Calculated properties

Within MACE-MPA-0 (machine-learned potential), ZnAl₅Ag₁₂ (No. 189) is found to have a VRH shear modulus G of 32.14 GPa, a VRH Young's modulus of 85.91 GPa, a stiffness matrix element C11 of 139.0 GPa, a stiffness matrix element C12 of 70.11 GPa, a stiffness matrix element C13 of 60.97 GPa and a stiffness matrix element C33 of 128.1 GPa.